Computed values

With DD-r2SCAN, we obtain for a phosphorus atom occupying an oxygen lattice site in monoclinic hafnium oxide (on O bonded to 3 Hf at 2.08 Å on average, magnetization 0 μB per cell at charge +1 and 1 μB per cell at charge 0) (remark: it has rearranged away from the named sites; a lower electronic state was found; one charge is never the lowest (negative U); the host also self-traps holes; such values missed their lab check) a 0 K emission peak width (FWHM) for capture of a VBM hole by the 0 charge state of 0.45 eV.

With HSE06, we obtain for a vacancy of Si next to a vacancy of Si in 4H-SiC (P63mc) (on the quasi-cubic site of Si and the quasi-cubic site of Si, net spin 2 μB at charge 0 and 3 μB at charge -1) (remark: the same atoms are lower as another defect; the spin is unsure; may be a broken-symmetry spin state; such values missed their lab check) an emission FWHM at 0 K for electron capture in charge state 0 of 0.33 eV and a 0 K emission peak width (FWHM) for capture of a VBM hole by the -1 charge state of 0.41 eV.